Simulation summary

At the HLE17 level, a (110) slab of aluminum nitride (AlN) (P4₂/mnm, #136) (5.6-Å-thick slab) shows a calculated band gap of 2.5 eV. Measurements on bulk AlN (wurtzite, P63mc) find a band gap of 6.02 eV (298 K).
According to PBEsol, MgPb5Cu4In4 (C2/m) has a density of electronic states g(E) within roughly 0.4 eV on either side of the Fermi level of 0.390 states/eV per atom.
At the HSE06 level, zincblende gallium phosphide shows an a-axis length of 5.465 Å. Measurements on it find a = 5.45 Å (zincblende, table headed low temperature).
According to PBEsol+SOC, the (100) surface of TiMn2Ga5 (I4/mmm) (3.8 Å film) has a workfunction of 4.5 eV.
According to HSE06+D3, an atomically thin sheet of PdLi₂Br₆ (P-31m, #162) (2-layer-thick film) has a calculated band gap of 2.3 eV.
At the r2SCAN+SOC level, the (001) surface of ScTiIr (Pnma) (7.7 Å film) (remark: doubtful: it includes the strain energy of another functional's geometry) shows a surface energy per unit area of 1.8 J/m².
At the MS0 level, Cl substituting for O (site 1 of 2) in AcCd2BiO6 (R3) (1 in 18) (remark: doubtful: the moment doesn't fit the electron count, so bands are partly filled on this k-mesh) shows a calculated widest gap in the density of states around EF of 1.647 eV and a calculated HOMO-LUMO gap of 0.000 eV.
According to HSE06, the (100) surface of WTi3Mo2C6 (C2/m) (9.2 Å film) (remark: doubtful: it includes the strain energy of another functional's geometry) has a surface energy per unit area of 3.2 J/m².
At the PBEsol level, the Re_Mo defect (14-fold site) in Mo₃Ta₂ (I4/mmm, #139) (1 of 15 replaced) shows a substitution energy E_sub of -0.3 eV.
At the rVV10 level, the Tiᵢ⁰ defect in Ti₄HfSe₈Te₂ (P-3m1, #164) (vs. pure elements, 45 atoms/cell) (remark: doubtful) shows a formation energy E_f of -0.8 eV.
At the PBEsol level, NiCuLaGe₂ (P4/nmm, #129) shows a density of electronic states g(E) within roughly 0.2 eV on either side of the Fermi level of 0.430 states/eV per atom, a Voigt–Reuss–Hill shear modulus of 61.04 GPa, an E_VRH of 156.0 GPa, an elastic constant C11 of 205.5 GPa, an elastic constant C12 of 52.60 GPa and an elastic constant C13 of 89.94 GPa.
According to MS-B86bl, the PuSrO₄ (11-20) surface (R-3m, #166) (7.8-Å-thick slab) has a net magnetic moment μ of 0.3 μ_B/atom.